At the r2SCAN level, a Si dopant on an Al site (next to 5 Al, 2 Rh and 2 Ti) in Ti2RhCuAl8 (space group P4/mmm) (1 in 16) shows an a of 4.138 Å, a unit-cell parameter c of 12.34 Å, an average distance from the impurity site to the 9 nearest atoms of 2.687 Å and an atomic volume change ΔΩ/Ω0 of -1.095 %.
At the r2SCAN level, neutral interstitial N in Ti3HfCN3 (space group Pm-3m) (32-atom cell) shows a greatest distance moved by any host atom of 0.212 Å.
At the PBEsol level, a (0001) slab of Co3Al4 (space group R-3m) (12.8 Å film) shows a density of states within about 0.2 eV of the Fermi energy of 0.679 states/eV per atom.
According to PET-OMAD-S (machine-learned potential), Ca4N2ClI (space group R-3m) (remark: without LO-TO splitting) has an ω_max(Γ) of 492 cm-1.
According to HSE06, a (100)-oriented film of YFe4Ge2 (about 7 Å thick) (remark: doubtful) has a vacuum work function of 4.68 eV.
At the r2SCAN+D3(BJ) level, the (110) surface of TiGeO4 (space group C2/m) (7.0 Å film) shows an ionisation energy of 7.91 eV.
At the HSE06 level, Cu3AgGa4O8 (space group R-3m) shows a ΔEf of -1.38 eV/atom.
According to r2SCAN, Ca2Cu7Al3 (space group P2/m) has an a of 5.182 Å, a length of lattice vector b of 4.095 Å and a unit-cell parameter c of 8.891 Å.
At the HSE06 level, the (110) surface of ZrMnRh2 (space group Fm-3m) (4.4 Å film) shows a calculated energy gap of 0.00 eV.
According to r2SCAN, neutral antisite La on the Ru sublattice in double perovskite LiLa2RuO6 (40-atom cell) (remark: not the ground state) has a total magnetic moment per cell of 7 μB.
According to HISS, the (110) surface of V5Cr4Zn (space group P4/mmm) (4.1 Å film) has a vacuum work function of 4.59 eV.
According to mBEEF, MnPbTeO6 (space group P312) (remark: not the ground state) has a largest local spin magnetic moment μ_spin of 2.793 μB.
At the optB88-vdW level, a Bi dopant on a Sn site (site 2 of 2) in Sn3Si5 (space group I-42m) (1 in 15) shows a calculated largest energy gap near the Fermi level of 0.327 eV and a calculated occupied-unoccupied gap of 0.000 eV.
According to r2SCAN, a neutral Ti monovacancy (site 2 of 3) in Ti3Ta2Al2C3 (space group R3m) (40-atom cell) has a mean outward NN displacement Δr around the defect of 0.087 Å and a greatest distance moved by any host atom of 0.089 Å.
At the r2SCAN level, SrMg2Cu2Sn2 (space group R-3m) shows a V/N of 22.5 Å3/atom.
At the WC level, TaN (space group P-62m) shows a density of states within about 0.4 eV of the Fermi energy of 0.117 states/eV per atom.
At the PBEsol+U level, a Cl dopant on a B site in CuAl2-type dichromium boride (12.5% Cl) shows a density of states within about 0.4 eV of the Fermi energy of 0.800 states/eV per atom.
At the optB88-vdW level, MnIrSn (space group F-43m) shows a net magnetic moment μ of 1.15 Bohr magnetons per atom.
At the PBEsol level, YLuAu6 (space group Pmm2) shows a ΔEf of -0.72 eV/atom.
According to r2SCAN, a neutral Ti monovacancy (15-fold site) in Ti4N (space group Cmmm) (30-atom cell) has a density of states within about 0.4 eV of the Fermi energy of 0.923 states/eV per atom.
According to LDA, Ge substituting for C (site 1 of 2) in ZrTa4C3 (space group P63/mmc) (16.7% Ge) has a density of states within about 0.4 eV of the Fermi energy of 0.615 states/eV per atom.
At the AM05 level, neutral antisite Ge on the Mo sublattice (site 2 of 3) in Nb6Mo5Ge (space group C2/m) (24-atom cell) shows a density of states within about 0.4 eV of the Fermi energy of 0.616 states/eV per atom.
According to HISS, a (100) slab of HfVGa (space group P4/nmm) (7.4 Å film) has a density of states within about 0.2 eV of the Fermi energy of 0.758 states/eV per atom.
According to rev-vdW-DF2, an Ag dopant on an Ir site in Cu3Au-type TaIr3 (1 in 24) (remark: doubtful: it includes the strain energy of another functional's geometry) has a substitutional energy of 2.03 eV.